Simulation summary

## wurtzite AlN doped with 41.7% Y on the cation sites, cell and ions relaxed to zero stress, single Al$_{28}$Y$_{20}$N$_{48}$ SQS cell
PBEsol results
κ$_⊥$ (static, perpendicular to c, fixed strain): 11.53
ε$_{33}$^S (static): 15.23

## wurtzite ZnO with Mg on 4.17% of the cation sites, stress-free, one quasi-random Zn46Mg2O48 cell
LDA results
remark: not checked against measurements
κ$_⊥$ (static, perpendicular to c, fixed strain): 9.08
ε$_{33}$^S (static): 9.84

## wurtzite AlN doped with 33.3% Y on the cation sites, (0001) film, -1% epitaxial strain, one Al$_{32}$Y$_{16}$N$_{48}$ SQS supercell
r2SCAN+rVV10 results
remark: not checked against measurements
κ$_⊥$ (static, perpendicular to c, fixed strain): 10.32
ε$_{33}$^S (static): 13.17

## wz-AlN:Sc (16.7 at.% of cations) with Sc in unbroken [0001] columns, relaxed lattice, Al$_{40}$Sc$_8$N$_{48}$ simulation cell
HSE06 results
κ$_⊥$ (static, perpendicular to c, fixed strain): 8.56
ε$_{33}$^S (static): 10.93